Computed values

Within r2SCAN+U, PrNiO$_{3}$ perovskite in Pnma, orthorhombic is found to have an absorption of a small sphere in water (400 to 700 nm) of 17 μm²/μm³ and an absorption of a small sphere in water (700 to 1350 nm) of 17 μm²/μm³. Within DFT-r2SCAN, V$_{2}$Ir$_{5}$Pd in Amm2, orthorhombic is found to have an absorption of a small sphere in water (400 to 700 nm) of 5.8 μm²/μm³ and an absorption of a small sphere in water (700 to 1350 nm) of 2.4 μm²/μm³. Within DFT-r2SCAN, NbRhGa$_{2}$ in P4/mmm, tetragonal is found to have an absorption of a small sphere in water (400 to 700 nm) of 15 μm²/μm³ and an absorption of a small sphere in water (700 to 1350 nm) of 5.0 μm²/μm³. Cu$_{4}$Al in I4/m, tetragonal was studied in DFT-r2SCAN, where its absorption of a small sphere in water (400 to 700 nm) equals 27 μm²/μm³ and its absorption of a small sphere in water (700 to 1350 nm) equals 0.81 μm²/μm³. Ag2ZnSnTe4 in I-42m was studied in r2SCAN+rVV10, where its absorption of a small sphere in water (400 to 700 nm) equals 6.9 μm²/μm³ and its absorption of a small sphere in water (700 to 1350 nm) equals 3.6 μm²/μm³. Within r2SCAN+rVV10, InSn$_{2}$Se$_{3}$ in Immm, orthorhombic is found to have an absorption of a small sphere in water (400 to 700 nm) of 9.7 μm²/μm³ and an absorption of a small sphere in water (700 to 1350 nm) of 4.6 μm²/μm³. Within DFT-r2SCAN, CaTcIrSi$_{2}$ in I-4m2, tetragonal is found to have an absorption of a small sphere in water (400 to 700 nm) of 18 μm²/μm³ and an absorption of a small sphere in water (700 to 1350 nm) of 5.5 μm²/μm³. Fe$_{2}$IrGa in F-43m, cubic was studied in DFT-r2SCAN, where its absorption of a small sphere in water (400 to 700 nm) equals 14 μm²/μm³ and its absorption of a small sphere in water (700 to 1350 nm) equals 5.8 μm²/μm³. Within DFT-r2SCAN, HfZr2Ga9 in P4/mmm is found to have an absorption of a small sphere in water (400 to 700 nm) of 14 μm²/μm³ and an absorption of a small sphere in water (700 to 1350 nm) of 3.2 μm²/μm³. Within DFT-r2SCAN, La$_{3}$Y$_{2}$Rh$_{2}$ in C2/m, monoclinic is found to have an absorption of a small sphere in water (400 to 700 nm) of 18 μm²/μm³ and an absorption of a small sphere in water (700 to 1350 nm) of 5.4 μm²/μm³. Within DFT-r2SCAN, Zr$_{5}$Ga$_{2}$Sn$_{2}$ in Cmce, orthorhombic is found to have an absorption of a small sphere in water (400 to 700 nm) of 15 μm²/μm³ and an absorption of a small sphere in water (700 to 1350 nm) of 6.0 μm²/μm³. LaIr$_{2}$SnP in P4/nmm, tetragonal was studied in DFT-r2SCAN, where its absorption of a small sphere in water (400 to 700 nm) equals 12 μm²/μm³ and its absorption of a small sphere in water (700 to 1350 nm) equals 5.3 μm²/μm³. MgHfPt$_{4}$Si$_{2}$ in Amm2, orthorhombic was studied in DFT-r2SCAN, where its absorption of a small sphere in water (400 to 700 nm) equals 12 μm²/μm³ and its absorption of a small sphere in water (700 to 1350 nm) equals 4.6 μm²/μm³. Pd$_{4}$Zn$_{8}$In in Pmm2, orthorhombic was studied in DFT-r2SCAN, where its absorption of a small sphere in water (400 to 700 nm) equals 20 μm²/μm³ and its absorption of a small sphere in water (700 to 1350 nm) equals 3.7 μm²/μm³. Within r2SCAN+rVV10, Ca$_{3}$PdSn$_{3}$Bi$_{2}$ in P-62m, hexagonal is found to have an absorption of a small sphere in water (400 to 700 nm) of 14 μm²/μm³ and an absorption of a small sphere in water (700 to 1350 nm) of 8.8 μm²/μm³. MgPdSn in P-62m, hexagonal was studied in DFT-r2SCAN, where its absorption of a small sphere in water (400 to 700 nm) equals 16 μm²/μm³ and its absorption of a small sphere in water (700 to 1350 nm) equals 5.7 μm²/μm³. ZrNbGe in I4/mmm, tetragonal was studied in DFT-r2SCAN, where its absorption of a small sphere in water (400 to 700 nm) equals 14 μm²/μm³ and its absorption of a small sphere in water (700 to 1350 nm) equals 4.8 μm²/μm³. Within r2SCAN+rVV10, AgBi$_{2}$Se$_{4}$ in C2/m, monoclinic is found to have an absorption of a small sphere in water (400 to 700 nm) of 6.5 μm²/μm³ and an absorption of a small sphere in water (700 to 1350 nm) of 5.6 μm²/μm³. Sc$_{2}$RuAl$_{3}$ in R-3m, rhombohedral was studied in DFT-r2SCAN, where its absorption of a small sphere in water (400 to 700 nm) equals 19 μm²/μm³ and its absorption of a small sphere in water (700 to 1350 nm) equals 6.2 μm²/μm³. Within DFT-r2SCAN, La$_{6}$Mg$_{23}$ in Fm-3m, cubic is found to have an absorption of a small sphere in water (400 to 700 nm) of 18 μm²/μm³ and an absorption of a small sphere in water (700 to 1350 nm) of 3.4 μm²/μm³. Ca$_{3}$MgNi$_{2}$ in C2/m, monoclinic was studied in r2SCAN+rVV10, where its absorption of a small sphere in water (400 to 700 nm) equals 33 μm²/μm³ and its absorption of a small sphere in water (700 to 1350 nm) equals 8.3 μm²/μm³. Y2Cu7 in R-3m was studied in DFT-r2SCAN, where its absorption of a small sphere in water (400 to 700 nm) equals 26 μm²/μm³ and its absorption of a small sphere in water (700 to 1350 nm) equals 4.1 μm²/μm³. Within DFT-r2SCAN, CaScMgPt$_{2}$ in I-4m2, tetragonal is found to have an absorption of a small sphere in water (400 to 700 nm) of 20 μm²/μm³ and an absorption of a small sphere in water (700 to 1350 nm) of 8.3 μm²/μm³. Ba$_{4}$Rh$_{3}$C$_{5}$ in C2/m, monoclinic was studied in DFT-r2SCAN, where its absorption of a small sphere in water (400 to 700 nm) equals 18 μm²/μm³ and its absorption of a small sphere in water (700 to 1350 nm) equals 9.4 μm²/μm³.